First-principles data

According to r2SCAN+rVV10 shifted to the HSE06 gap, tetragonal CsNaSb (I4/mmm) has a refractive index n (λ → ∞) of 2.57, an ε_inf of 6.62, a real refractive index (589 nm) of 2.88, a long-wavelength refractive-index anisotropy of 0.226, a birefringence Δn at 589 nm of 0.639 and a direct absorption onset at α = 1 μm⁻¹ of 0.86 eV.

According to r2SCAN+U shifted to the HSE06 gap, NaFe(PO4)F (Pbcn) has a refractive index n (λ → ∞) of 1.66, an ε_inf of 2.77, a real refractive index (589 nm) of 1.70, a long-wavelength refractive-index anisotropy of 0.011, a birefringence Δn at 589 nm of 0.013 and an Abbe number of 21.

According to r2SCAN shifted to the HSE06 gap, cubic Ba₂NdO₆Pa (Fm3̄m) (remark: 4f levels left out) has a refractive index n (λ → ∞) of 1.93, an ε_inf of 3.72, a real refractive index (589 nm) of 1.96, an Abbe number of 41, a direct absorption onset at α = 1 μm⁻¹ of 5.94 eV and a computed E_onset − Eg of 0.70 eV.

According to r2SCAN+U shifted to the HSE06 gap, monoclinic HMnO₃P (P2₁/c) has a refractive index n (λ → ∞) of 1.67, an ε_inf of 2.79, a real refractive index (589 nm) of 1.69, a long-wavelength refractive-index anisotropy of 0.019, a birefringence Δn at 589 nm of 0.020 and an Abbe number of 57.

According to r2SCAN shifted to the HSE06 gap, monoclinic S₁₂Si₃Tb₄ (P2₁/c) has a refractive index n (λ → ∞) of 2.33, an ε_inf of 5.41, a real refractive index (589 nm) of 2.43, a long-wavelength refractive-index anisotropy of 0.027, a birefringence Δn at 589 nm of 0.035 and an Abbe number of 18.

At the r2SCAN+rVV10 shifted to the HSE06 gap level, Hg11Ga4P4Cl16 (C2/m) shows a refractive index n (λ → ∞) of 2.17, an ε_inf of 4.71, a real refractive index (589 nm) of 2.34, a long-wavelength refractive-index anisotropy of 0.367, a birefringence Δn at 589 nm of 0.586 and an Abbe number of 7.3.

At the r2SCAN shifted to the HSE06 gap level, orthorhombic ILi₄N (Pbcm) shows a refractive index n (λ → ∞) of 2.01, an ε_inf of 4.06, a real refractive index (589 nm) of 2.13, a long-wavelength refractive-index anisotropy of 0.023, a birefringence Δn at 589 nm of 0.029 and an Abbe number of 11.

According to r2SCAN shifted to the HSE06 gap, trigonal CsGdO₈W₂ (P3̄m1) has a refractive index n (λ → ∞) of 1.71, an ε_inf of 2.93, a real refractive index (589 nm) of 1.74, a long-wavelength refractive-index anisotropy of 0.036, a birefringence Δn at 589 nm of 0.037 and an Abbe number of 39.

According to r2SCAN shifted to the HSE06 gap, monoclinic B₃BeLiO₈Sr₂ (P2₁/c) has a refractive index n (λ → ∞) of 1.62, an ε_inf of 2.64, a real refractive index (589 nm) of 1.64, a long-wavelength refractive-index anisotropy of 0.035, a birefringence Δn at 589 nm of 0.037 and an Abbe number of 72.

At the r2SCAN+rVV10 shifted to the HSE06 gap level, triclinic OSe₃Te (P1) shows a refractive index n (λ → ∞) of 2.98, an ε_inf of 8.89, a real refractive index (589 nm) of 3.93, a long-wavelength refractive-index anisotropy of 0.589, a birefringence Δn at 589 nm of 1.808 and a direct absorption onset at α = 1 μm⁻¹ of 2.11 eV.

At the r2SCAN+rVV10 shifted to the HSE06 gap level, C35H33NO4S (P1) shows a refractive index n (λ → ∞) of 1.74, an ε_inf of 3.03, a real refractive index (589 nm) of 1.78, a long-wavelength refractive-index anisotropy of 0.130, a birefringence Δn at 589 nm of 0.145 and an Abbe number of 25.

At the r2SCAN+rVV10 shifted to the HSE06 gap level, monoclinic As₄Ba₂CaIn₂ (C2/m) shows a refractive index n (λ → ∞) of 3.26, an ε_inf of 10.6, a real refractive index (589 nm) of 3.74, a long-wavelength refractive-index anisotropy of 0.166, a birefringence Δn at 589 nm of 0.435 and a direct absorption onset at α = 1 μm⁻¹ of 1.06 eV.

According to r2SCAN+U shifted to the HSE06 gap, NbMo2O6 (P42nm) has a refractive index n (λ → ∞) of 2.76, an ε_inf of 7.63, a real refractive index (589 nm) of 1.86, a long-wavelength refractive-index anisotropy of 0.150, a birefringence Δn at 589 nm of 1.036 and a direct absorption onset at α = 1 μm⁻¹ of 1.25 eV.

At the r2SCAN shifted to the HSE06 gap level, monoclinic CaCuSbSe₃ (P2₁/m) shows a refractive index n (λ → ∞) of 3.20, an ε_inf of 10.2, a real refractive index (589 nm) of 3.96, a long-wavelength refractive-index anisotropy of 0.079, a birefringence Δn at 589 nm of 0.323 and a direct absorption onset at α = 1 μm⁻¹ of 1.86 eV.

At the r2SCAN shifted to the HSE06 gap level, hexagonal Al₂Ba₅Er₂O₁₃Zr (P6₃/mmc) shows a refractive index n (λ → ∞) of 1.86, an ε_inf of 3.47, a real refractive index (589 nm) of 1.90, a long-wavelength refractive-index anisotropy of 0.032, a birefringence Δn at 589 nm of 0.035 and an Abbe number of 38.

According to r2SCAN+rVV10 shifted to the HSE06 gap, rhombohedral BrCl₃HgK₂ (R3̄m) has a refractive index n (λ → ∞) of 1.69, an ε_inf of 2.85, a real refractive index (589 nm) of 1.73, a long-wavelength refractive-index anisotropy of 0.034, a birefringence Δn at 589 nm of 0.042 and an Abbe number of 24.

At the r2SCAN shifted to the HSE06 gap level, monoclinic F₅GaSn (C2/c) shows a refractive index n (λ → ∞) of 1.67, an ε_inf of 2.80, a real refractive index (589 nm) of 1.70, a long-wavelength refractive-index anisotropy of 0.077, a birefringence Δn at 589 nm of 0.093 and an Abbe number of 29.

At the r2SCAN+U shifted to the HSE06 gap level, Ca2Co3O8 (P63mc) shows a refractive index n (λ → ∞) of 2.52, an ε_inf of 6.33, a real refractive index (589 nm) of 2.98, a long-wavelength refractive-index anisotropy of 0.378, a birefringence Δn at 589 nm of 0.613 and a direct absorption onset at α = 1 μm⁻¹ of 2.16 eV.

At the r2SCAN shifted to the HSE06 gap level, orthorhombic neptunium trihydride (Cmc2₁) shows a refractive index n (λ → ∞) of 2.84, an ε_inf of 8.09, a real refractive index (589 nm) of 3.01, a long-wavelength refractive-index anisotropy of 0.079, a birefringence Δn at 589 nm of 0.083 and a direct absorption onset at α = 1 μm⁻¹ of 1.35 eV.

At the r2SCAN+rVV10 shifted to the HSE06 gap level, CsLiNpCl6 (P-31c) shows a refractive index n (λ → ∞) of 1.64, an ε_inf of 2.68, a real refractive index (589 nm) of 1.66, a long-wavelength refractive-index anisotropy of 0.006, a birefringence Δn at 589 nm of 0.008 and an Abbe number of 37.

According to r2SCAN shifted to the HSE06 gap, trigonal Ba₃Ge₂MgO₈ (P3̄) has a refractive index n (λ → ∞) of 1.82, an ε_inf of 3.32, a real refractive index (589 nm) of 1.85, a long-wavelength refractive-index anisotropy of 0.032, a birefringence Δn at 589 nm of 0.034 and an Abbe number of 49.

According to r2SCAN shifted to the HSE06 gap, Mg9Si5 (R-3) has a refractive index n (λ → ∞) of 4.95, an ε_inf of 24.5, a real refractive index (589 nm) of 5.70, a long-wavelength refractive-index anisotropy of 0.067, a birefringence Δn at 589 nm of 1.155 and a direct absorption onset at α = 1 μm⁻¹ of 0.85 eV.

At the r2SCAN shifted to the HSE06 gap level, CsNdP4O12 (P21/c) shows a refractive index n (λ → ∞) of 1.62, an ε_inf of 2.63, a real refractive index (589 nm) of 1.63, a long-wavelength refractive-index anisotropy of 0.009, a birefringence Δn at 589 nm of 0.009 and an Abbe number of 77.

At the r2SCAN+rVV10 shifted to the HSE06 gap level, cubic Cl₁₂Cs₄Ge₃Pb (Im3̄m) shows a refractive index n (λ → ∞) of 2.21, an ε_inf of 4.89, a real refractive index (589 nm) of 2.47, a direct absorption onset at α = 1 μm⁻¹ of 1.63 eV, a computed E_onset − Eg of 0.02 eV and a direct absorption onset at α = 10 μm⁻¹ of 2.57 eV.